According to r2SCAN, an O atom (bonded to 2 In, 1 Ga and 1 Zn; 3.68 Å from the defect) at interstitial H (charge -1; as H on metal; nearest metals Zn at 1.7 Å, Ga at 1.8 Å, Zn at 2.7 Å, Ga at 2.9 Å and Zn at 3.0 Å) in non-crystalline InGaZnO4 (remark: not checked against measurements; a learned potential made the glass; usually not the lowest form at this charge; without the cell's charged background, about 0.2 eV higher per unit of positive charge; with the core hole its sign may differ) has an O 1s binding energy shift without final-state effects, relative to the O average in the defect-free film of 0.12 eV and an initial-state contribution to the O 1s binding energy shift, referenced to the same atom with no defect present of -0.14 eV.